Task: estimate the DFT-HSE06 result for the B_Be-F_O associate in wurtzite BeO (P6₃mc) (remark: B_Be–F_O(-4) can rearrange into a lower defect; B_Be–F_O(-4) may not be converged; B_Be–F_O can rearrange into a lower defect).
Answer: net spin magnetic moment ms at defect charge -4 0 μB

Task: estimate the DFT-HSE06 result for the Ga_Zr-La_Zr associate in m-ZrO₂ (remark: the host may rearrange around Ga_Zr–La_Zr(0)).
Answer: net spin magnetic moment ms at defect charge 0 0 μB

Task: estimate the DFT-HSE06 result for F on O's site next to a vacancy of Si in Si2N2O (Cmc21).
Answer: net spin magnetic moment ms at defect charge -1 2 μB and net spin magnetic moment ms at defect charge -2 1 μB

Task: estimate the DFT-HSE06 result for the Mg_Al-Sr_La associate in rhombohedral perovskite AlLaO₃ (remark: the host may rearrange around Mg_Al–Sr_La(+2)).
Answer: net spin magnetic moment ms at defect charge +2 2 μB

Q: What does DFT-HSE06 give for the As_Ga-Se_As associate in cubic GaAs?
A: The net spin magnetic moment ms at defect charge +1 is 0 μB.

Task: estimate the DFT-HSE06 result for C on O's site next to interstitial Cu in α-Al2O3 (R-3c) (remark: C_O–Cu_i(+4) may not be converged; a level of C_O–Cu_i may be missing).
Answer: net spin magnetic moment ms at defect charge +4 1 μB

Task: estimate the DFT-HSE06 result for Cu on Zn's site next to a vacancy of Zn in wurtzite ZnO (P63mc) (remark: another spin is within 0.1 eV).
Answer: net spin magnetic moment ms at defect charge +1 4 μB

Q: What does DFT-HSE06 give for the Y_Hf-Y_Hf associate in HfO₂ (Pca2₁)?
A: The net spin magnetic moment ms at defect charge 0 is 0 μB and the net spin magnetic moment ms at defect charge -2 is 0 μB.